We ran r²SCAN+rVV10 on the reaction SiH2Cl2(g) + Cl* → H* + SiHCl3(g) (exchange with a surface group; the two bonds swap partners) at a surface Sn atom next to Ge on Cl-covered Ge(001)-2×1 (slab model with a 2.56 nm² lateral cell) and found that its ΔE_ZPE of the intrinsic activation barrier (adsorbed state → TS) is -0.02 eV, its ΔZPE of the transition state relative to the separated reactants is 0.00 eV, its zero-point vibrational contribution to ΔE_ads in the pre-reaction state is 0.02 eV and its zero-point vibrational energy (ZPVE) correction to the reaction energy between separated reactants and separated products is -0.03 eV.
When the reaction of MoCl₂I₂ with HI to form MoClI₃ and HCl in the gas phase is calculated with r²SCAN-D4//ωB97X-D3(BJ) (remark: the same calculation in ωB97M-V missed its lab check on transition metals' reaction enthalpies), the enthalpy of reaction at 298 K is -6.1 kJ/mol.